First-principles data

compound & space group & case & method & volume [Å³/atom] \\
\hline
BeAg2SnO4 & I-4, #82 & - & PBEsol & 12.8 \\
Cd2GeSe4 & I-4, #82 & - & WC & 26.1 \\
TiNbAu & P4/nmm, #129 & - & r2SCAN & 17.2 \\
Ba2HfTiRh2P4 & C222, #21 & - & HISS+SOC & 21.1 \\
MgSc2O & R-3m & - & PBEsol & 16.9 \\
CdY2Ag & P4/mmm, #123 & - & mBEEF & 25.1 \\
ScSeF & P63/mmc, #194 & - & r2SCAN & 15.9 \\
Mg2ZnCdSe4 & Cm, #8 & +3% biaxial strain parallel to (010) & PET-OMAD-S+D3(BJ) (machine-learned potential) & 25.6 \\